DFT results

According to DFT (PBEsol), the (10-11) surface of InCrO3 (R-3) (8.6 Å film) has a surface energy of 1.1 J/m².
At the MACE-MPA-0 (machine-learned potential) level, Fe11Si (Cmmm) (remark: without LO-TO splitting) shows a highest zone-center phonon of 303 cm⁻¹.
According to HSE06 hybrid DFT, neutral titanium on the zirconium site (site 2 of 2) in a sheet of PdTiZr2Te8 (36-atom supercell, referenced to the pure elements) (remark: doubtful: it includes the strain energy of another functional's geometry) has a formation energy of 0.8 eV.
According to rVV10, a neutral vacant tellurium site (next to 1 Cr and 2 Ti) in CrTi3Te8 (R-3m) (simulation box of 24 atoms) has a mean outward shift of the defect site's first shell of neighbours of 0.247 Å and a largest shift of a host atom of 0.285 Å.